Computed values

We ran r2SCAN meta-GGA on ZnO (P63mc) with La on 1.39% of the Zn sites (5.9×10²⁰ cm⁻³) (periodic array of neutral dopants, at the undoped r2SCAN lattice, no spin-orbit coupling) (remark: the same calculation in HSE06 missed its lab check) and found that its Burstein–Moss shift ΔE_BM (undoped host, rigid bands, same electron concentration) is 0.956 eV, its rigid-band electron optical effective mass of the undoped host at equal carrier density is 0.395 m_0 and its bare plasma frequency ω_p of the pristine host under rigid-band n-type doping to the same carrier density is 1.43 eV. When InSb (F-43m) with Sn on 6.25% of the In sites (9.0×10²⁰ cm⁻³) (periodic array of neutral dopants, at the undoped r2SCAN+rVV10 lattice, no spin-orbit coupling) is calculated with r2SCAN meta-GGA (remark: the same calculation in HSE06 missed its lab check; the sampled k-points may miss some valleys), the shift of the absorption edge to higher energy in the dopant-free host with the same number of extra electrons in jellium is 1.145 eV, the Drude effective mass of the pure host with as many conduction electrons on a homogeneous positive background is 0.204 m_0 and the unscreened Drude plasma energy with the dopants replaced by jellium at the same free-electron density is 2.47 eV. When Zn2SnO4 (P4122) doped with W on 3.12% of the Zn sites (7.7×10²⁰ cm⁻³) (ordered neutral dopants, site CN = 6 (O neighbors), undoped-host lattice (r2SCAN), site sym. 2, w/o SOC) is calculated with r2SCAN meta-GGA (remark: the same calculation in HSE06 missed its lab check), the Burstein–Moss shift ΔE_BM (undoped host, rigid bands, same electron concentration) is 0.963 eV, the rigid-band electron optical effective mass of the undoped host at equal carrier density is 0.399 m_0 and the bare plasma frequency ω_p of the pristine host under rigid-band n-type doping to the same carrier density is 1.63 eV. We ran TASK on r²SCAN geometries on Ca-doped GaAs (F-43m, 6.25% of Ga sites substituted, 1.4×10²¹ cm⁻³) (periodically repeated neutral dopants, lattice constants fixed at the undoped r2SCAN values, no SOC) (remark: the same calculation in HSE06 missed its lab check) and found that its BM shift (undoped host, RBA, same hole density p) is 0.637 eV, its plasma effective mass of holes (undoped host, rigid bands, same carrier density) is 0.425 m_0 and its unscreened intraband plasma energy ħω_p of the dopant-free host with the Fermi level rigidly shifted to the same hole density is 2.11 eV. We ran TASK on r²SCAN+rVV10 geometries on MoTe2 (2H polytype, P63/mmc) containing 5.4×10²⁰ Ta atoms per cm³ on 4.17% of its Mo lattice sites (periodically doped bulk layered solid, neutral dopants, cell held at the pristine r2SCAN+rVV10 size and shape, no spin-orbit interaction) (remark: the same calculation in HSE06 missed its lab check; the sampled k-points may miss some valleys) and found that its absorption-edge upshift ΔE (undoped host + jellium, same hole concentration p) is 0.103 eV, its hole optical mass in the jellium-doped pure host at equal carrier density is 1.13 m_0 and its unscreened plasma energy of the undoped host at the same hole concentration with a jellium background is 0.812 eV. When c-ZnS:Br (F-43m) with Br_S on 6.25% of S sites, 1.6×10²¹ cm⁻³ (periodically repeated neutral dopants, lattice constants fixed at the undoped r2SCAN values, no SOC) is calculated with r2SCAN meta-GGA (remark: the same calculation in HSE06 missed its lab check; the sampled k-points may miss some valleys), the shift of the absorption edge to higher energy in the dopant-free host with the same number of extra electrons in jellium is 1.297 eV, the Drude effective mass of the pure host with as many conduction electrons on a homogeneous positive background is 0.504 m_0 and the unscreened Drude plasma energy with the dopants replaced by jellium at the same free-electron density is 2.09 eV. We ran LAK on r²SCAN geometries on CdTe (F-43m) at a substitutional Na doping level of 9.0×10²⁰ cm⁻³ (Cd-site dopant fraction x = 6.25%) (non-SOC calculation, ordered array of charge-neutral dopants, undoped r2SCAN+rVV10 cell parameters) (remark: the same calculation in HSE06 missed its lab check) and found that its BM shift (undoped host, RBA, same hole density p) is 0.373 eV, its plasma effective mass of holes (undoped host, rigid bands, same carrier density) is 0.643 m_0 and its unscreened intraband plasma energy ħω_p of the dopant-free host with the Fermi level rigidly shifted to the same hole density is 1.39 eV. We ran TASK on r²SCAN+rVV10 geometries on 2H-MoTe2 (P63/mmc) with Sb on 1% of the Te sites (2.6×10²⁰ cm⁻³) (bulk layered crystal, periodic array of neutral dopants, at the undoped r2SCAN+rVV10 lattice, no spin-orbit coupling) (remark: the same calculation in HSE06 missed its lab check; the sampled k-points may miss some valleys) and found that its upward shift of the absorption onset energy is 0.007 eV. We ran TASK on r²SCAN geometries on InGaZnO4 (R3m) with F on 1% of the O sites (4.9×10²⁰ cm⁻³) (crystal with Ga and Zn in separate layers, periodic array of neutral dopants, site beside 1 Ga and 3 Zn, at the undoped r2SCAN lattice, site symmetry 3m, no spin-orbit coupling) (remark: the same calculation in HSE06 missed its lab check; another form is close in energy, and other methods may prefer it) and found that its Burstein–Moss shift ΔE_BM (undoped host, rigid bands, same electron concentration) is 0.721 eV, its rigid-band electron optical effective mass of the undoped host at equal carrier density is 0.369 m_0 and its bare plasma frequency ω_p of the pristine host under rigid-band n-type doping to the same carrier density is 1.35 eV. When R3m InGaZnO4 with Ge substituted for 4% of the Zn atoms (4.9×10²⁰ cm⁻³) (periodically doped crystal, Ga and Zn segregated by layer, neutral dopants, cell held at the pristine r2SCAN size and shape, no spin-orbit interaction) is calculated with TASK on r²SCAN geometries (remark: the same calculation in HSE06 missed its lab check), the Burstein–Moss shift ΔE_BM (undoped host, rigid bands, same electron concentration) is 1.058 eV, the rigid-band electron optical effective mass of the undoped host at equal carrier density is 0.424 m_0 and the bare plasma frequency ω_p of the pristine host under rigid-band n-type doping to the same carrier density is 1.79 eV. We ran HSE06 on r²SCAN geometries on InSb (F-43m) at a substitutional Hg doping level of 4.5×10²⁰ cm⁻³ (In-site dopant fraction x = 3.12%) (non-SOC calculation, ordered array of charge-neutral dopants, undoped r2SCAN+rVV10 cell parameters) (remark: this method missed its lab check) and found that its upward shift of the absorption onset energy is 0.334 eV, its optical effective mass of the valence-band holes is 0.366 m_0 and its bare plasma frequency ω_p is 1.30 eV. We ran LAK on r²SCAN+rVV10 geometries on γ-InSe (R3m) with Cl on 2% of the Se sites (3.4×10²⁰ cm⁻³) (bulk layered crystal, periodic array of neutral dopants, site beside 3 In (in its layer's upper half, along z), at the undoped r2SCAN+rVV10 lattice, no spin-orbit coupling) (remark: the same calculation in HSE06 missed its lab check) and found that its Burstein–Moss shift ΔE_BM (undoped host, rigid bands, same electron concentration) is 0.696 eV, its rigid-band electron optical effective mass of the undoped host at equal carrier density is 0.321 m_0 and its bare plasma frequency ω_p of the pristine host under rigid-band n-type doping to the same carrier density is 1.21 eV. We ran LAK on r²SCAN geometries on GaAs (F-43m) at a substitutional Mn doping level of 6.9×10²⁰ cm⁻³ (Ga-site dopant fraction x = 3.12%) (neutral impurities periodically arranged on sites of -43m symmetry, undoped crystal's r2SCAN cell dimensions, no spin-orbit interaction) (remark: the same calculation in HSE06 missed its lab check) and found that its BM shift (undoped host, RBA, same hole density p) is 0.415 eV, its plasma effective mass of holes (undoped host, rigid bands, same carrier density) is 0.426 m_0 and its unscreened intraband plasma energy ħω_p of the dopant-free host with the Fermi level rigidly shifted to the same hole density is 1.49 eV. When MgZnO2 (space group 26, Pmc2₁) with an Si concentration of 6.6×10²⁰ cm⁻³ on Mg sites (3.12% of them) (atomically ordered alloy, neutral dopants on a regular lattice, r2SCAN cell of the dopant-free crystal, SOC off) is calculated with r2SCAN meta-GGA (remark: the same calculation in HSE06 missed its lab check), the Burstein–Moss shift ΔE_BM (undoped host, rigid bands, same electron concentration) is 1.109 eV, the rigid-band electron optical effective mass of the undoped host at equal carrier density is 0.506 m_0 and the bare plasma frequency ω_p of the pristine host under rigid-band n-type doping to the same carrier density is 1.90 eV. We ran HSE06 on r²SCAN geometries on ZnO (P63mc) with P on 6.25% of the Zn sites (2.6×10²¹ cm⁻³) (periodic array of neutral dopants, at the undoped r2SCAN lattice, site symmetry m, no spin-orbit coupling) (remark: this method missed its lab check) and found that its Burstein–Moss shift ΔE_BM (undoped host, rigid bands, same electron concentration) is 1.999 eV, its rigid-band electron optical effective mass of the undoped host at equal carrier density is 0.550 m_0 and its bare plasma frequency ω_p of the pristine host under rigid-band n-type doping to the same carrier density is 2.57 eV. When InSb (F-43m) at a substitutional Mg doping level of 4.5×10²⁰ cm⁻³ (In-site dopant fraction x = 3.12%) (non-SOC calculation, ordered array of charge-neutral dopants, undoped r2SCAN+rVV10 cell parameters) is calculated with LAK on r²SCAN geometries (remark: the same calculation in HSE06 missed its lab check), the upward shift of the absorption onset energy is 0.447 eV, the optical effective mass of the valence-band holes is 0.390 m_0 and the bare plasma frequency ω_p is 1.26 eV. We ran LAK on r²SCAN geometries on Ca-doped InAs (F-43m, 6.25% of In sites substituted, 1.1×10²¹ cm⁻³) (non-SOC calculation, ordered array of charge-neutral dopants, undoped r2SCAN+rVV10 cell parameters) (remark: the same calculation in HSE06 missed its lab check) and found that its upward shift of the absorption onset energy is 0.690 eV, its optical effective mass of the valence-band holes is 0.681 m_0 and its bare plasma frequency ω_p is 1.50 eV. When ZnTe (F-43m) with Br on 1.56% of the Te sites (2.8×10²⁰ cm⁻³) (periodic array of neutral dopants, at the undoped r2SCAN+rVV10 lattice, no spin-orbit coupling) is calculated with TASK on r²SCAN geometries (remark: the same calculation in HSE06 missed its lab check; the sampled k-points may miss some valleys), the shift of the absorption edge to higher energy in the dopant-free host with the same number of extra electrons in jellium is 0.426 eV, the Drude effective mass of the pure host with as many conduction electrons on a homogeneous positive background is 0.250 m_0 and the unscreened Drude plasma energy with the dopants replaced by jellium at the same free-electron density is 1.24 eV. We ran LAK on r²SCAN geometries on InSb (F-43m) at a substitutional S doping level of 9.0×10²⁰ cm⁻³ (Sb-site dopant fraction x = 6.25%) (non-SOC calculation, ordered array of charge-neutral dopants, undoped r2SCAN+rVV10 cell parameters) (remark: the same calculation in HSE06 missed its lab check; the sampled k-points may miss some valleys) and found that its shift of the absorption edge to higher energy in the dopant-free host with the same number of extra electrons in jellium is 1.058 eV, its Drude effective mass of the pure host with as many conduction electrons on a homogeneous positive background is 0.209 m_0 and its unscreened Drude plasma energy with the dopants replaced by jellium at the same free-electron density is 2.44 eV. When wurtzite CdSe (P63mc) with I on 6.25% of the Se sites (1.1×10²¹ cm⁻³) (periodic array of neutral dopants, at the undoped r2SCAN+rVV10 lattice, no spin-orbit coupling) is calculated with HSE06 on r²SCAN geometries (remark: this method missed its lab check), the Burstein–Moss shift ΔE_BM (undoped host, rigid bands, same electron concentration) is 1.606 eV, the rigid-band electron optical effective mass of the undoped host at equal carrier density is 0.443 m_0 and the bare plasma frequency ω_p of the pristine host under rigid-band n-type doping to the same carrier density is 1.85 eV. When ZnO (P63mc) with Ti on 1.39% of the Zn sites (5.9×10²⁰ cm⁻³) (periodic array of neutral dopants, at the undoped r2SCAN lattice, no spin-orbit coupling) is calculated with LAK on r²SCAN geometries (remark: the same calculation in HSE06 missed its lab check), the Burstein–Moss shift ΔE_BM (undoped host, rigid bands, same electron concentration) is 1.319 eV, the rigid-band electron optical effective mass of the undoped host at equal carrier density is 0.469 m_0 and the bare plasma frequency ω_p of the pristine host under rigid-band n-type doping to the same carrier density is 1.86 eV. We ran HSE06 on r²SCAN geometries on InGaZnO4 (R3m) with Sb on 25% of the Zn sites (3.1×10²¹ cm⁻³) (crystal with Ga and Zn in separate layers, periodic array of neutral dopants, at the undoped r2SCAN lattice, site symmetry 1, no spin-orbit coupling) (remark: this method missed its lab check; the host is distorted throughout the cell; another form is close in energy, and other methods may prefer it) and found that its Burstein–Moss shift ΔE_BM (undoped host, rigid bands, same electron concentration) is 2.012 eV, its rigid-band electron optical effective mass of the undoped host at equal carrier density is 0.637 m_0 and its bare plasma frequency ω_p of the pristine host under rigid-band n-type doping to the same carrier density is 2.58 eV. When CdTe (F-43m) with Li on 3.12% of the Cd sites (4.5×10²⁰ cm⁻³) (periodic array of neutral dopants, at the undoped r2SCAN+rVV10 lattice, no spin-orbit coupling) is calculated with HSE06 on r²SCAN geometries (remark: this method missed its lab check), the BM shift (undoped host, RBA, same hole density p) is 0.262 eV, the plasma effective mass of holes (undoped host, rigid bands, same carrier density) is 0.593 m_0 and the unscreened intraband plasma energy ħω_p of the dopant-free host with the Fermi level rigidly shifted to the same hole density is 1.02 eV.